1. o-hafnia (No. 29), La_Hf–F_O complex, charge -1, spin 1/2, on the O site with 3 Hf at a mean 2.10 Å, about C1 symmetry, nucleus: La with 7 O at 2.20 to 2.77 Å and 1 F at 2.47 Å, part of the defect, 3.82 Å from the atom with the most spin: r2SCAN on HSE06 geometries (remark: this charge is never the stable one; the electron may be partly the host's own) integrated spin magnetization in the atom's Voronoi volume 0.004 electrons
2. 4H-silicon carbide (No. 186), P_C–Be_Si complex, 4H polytype, charge 0, spin 1/2, on the hexagonal site of Si and the quasi-cubic site of C, about C1 symmetry, nucleus: Si with 4 C at 1.86 to 1.90 Å, 4.56 Å from the atom with the most spin: DFT-HSE06 integrated spin magnetization in the atom's Voronoi volume 0.013 electrons, N_s↑ − N_s↓ in the atom's PAW sphere 0.001 electrons, atomic p spin population ρ_p (PAW sphere) 0.007 electrons, d contribution to the site's PAW-sphere spin magnetisation 0.004 electrons